According to a mean-field microkinetic model on optB88-vdW//rev-vdW-DF2 (worse than guessing on published processes), the CpRh(C2H4)2/purge/N<sub>2</sub>H<sub>4</sub>/purge sequence for thermal Rh ALD on Rh(211) (doses: 10 Pa for 2 s then 100 Pa for 10 s, with 5 s purges) (remark: this model missed its lab check; every site acts as a step edge in the model; the precursor already loosens a ligand as it lands; the model has no sink for the precursor's carbon, so any that stays limits growth; no growth of Rh, with solid C favoured; that may be false, as this functional puts deposition too far uphill; not yet steady) has a net Rh growth per cycle (100 °C) of 0.00 atoms/nm².